Boltzmann equation in r2SCAN+U, with Al's mass set to 183.8 run on AlB2O6W in R-3, rhombohedral, temperature: 300, grain: 20, mass of: Al, mass: 183.8 (remark: without scattering by spins) finished: lattice thermal conductivity along the b axis at 300 K (BTE, r2SCAN+U) with the atomic mass of one element modified = 28.70 W/mK, phonon thermal conductivity in the c direction at 300 K from the BTE with r2SCAN+U force constants and an artificial mass for one element = 22.55 W/mK, orientation-averaged lattice thermal conductivity κ_lat with boundary scattering in 20 nm grains and a modified mass for one element (r²SCAN+U, BTE, T = 300 K) = 5.86 W/mK
Boltzmann equation in r2SCAN+U, with Al's mass set to 52 run on AlCrO2(OH)2 in Pm, temperature: 300, grain: 20, mass of: Al, mass: 52.0 (remark: without scattering by spins) finished: lattice thermal conductivity along the b axis at 300 K (BTE, r2SCAN+U) with the atomic mass of one element modified = 33.50 W/mK, phonon thermal conductivity in the c direction at 300 K from the BTE with r2SCAN+U force constants and an artificial mass for one element = 23.24 W/mK, orientation-averaged lattice thermal conductivity κ_lat with boundary scattering in 20 nm grains and a modified mass for one element (r²SCAN+U, BTE, T = 300 K) = 9.03 W/mK